monoclinic ordered Ti₀.₅Zr₀.₅SnS₄ [C2/m, No. 12] by optB86b-vdW -> energy of mixing from TiSn3S8 and TiZr3S8 in the R-3m structure 30.19 meV/atom